Simulation summary

Formula; Space group; System; Method; Remark; A(¹¹B) principal value (smallest in magnitude) [MHz]; Middle ¹¹B hyperfine tensor eigenvalue (ordered by magnitude) [MHz]; ¹¹B principal hyperfine component A_zz (largest in magnitude) [MHz]; Core-polarization correction to the ¹¹B Fermi-contact hyperfine coupling [MHz]
h-BN; #194; complex formed by oxygen replacing nitrogen and aluminum replacing boron, at the measured lattice, charge 0, spin 1/2, about Cs symmetry, nucleus: B with 3 N at 1.44 to 1.45 Å, 2.51 Å from the atom with the most spin, mean of 2 alike; HSE06; in a test radical the isotropic part was over 25% off the all-electron value; 0.10; -0.70; -2.60; -1.05